First-principles data

reaction HI* → H* + I* on Rh(111) precovered with 1.9 (MeCp) per nm², surface cell area 1.57 nm²; rev-vdW-DF2 (remark: this method missed its lab check on clean surfaces' barriers; any barrier to entering the layer is left out; the saddle is mainly another motion than the bond's breaking); transition-state energy relative to the gas-phase reactant: -0.64 eV
HCOOH(ads) → COOH(ads) + H(ads) on Mo(110) at an I precoverage of 5.3 nm⁻², surface cell area 1.12 nm²; rev-vdW-DF2 (remark: this method missed its lab check on clean surfaces' barriers; the barrier may be too high, as the path starts above the reactants' lowest state; the layer rearranges into a higher form than its reference, and a lower one may exist; any barrier to entering the layer is left out); transition-state energy relative to the gas-phase reactant: -0.49 eV
reaction Ru(dmpd)2* → Ru(CH3C(CH2)CC(CH2)CH3)(dmpd)* + H* on Ru(10-11), dmpd: 2,4-dimethylpentadienyl; RPBE//rev-vdW-DF2 (remark: the barrier may be far too high, as the path may not begin at the reactant's lowest pose); transition-state energy relative to the gas-phase reactant: 1.61 eV
reaction Ir(EtCp)(chd)* → Ir(EtCp)* + chd* on Ir(111) precovered with 3.7 NH per nm², 1.61 nm² cell, chd: 1,3-cyclohexadiene; RPBE//rev-vdW-DF2 (remark: the layer has a lower arrangement that the search missed; the search may have missed a lower arrangement of the layer; DFT didn't follow the whole path); transition-state energy relative to the gas-phase reactant: 2.01 eV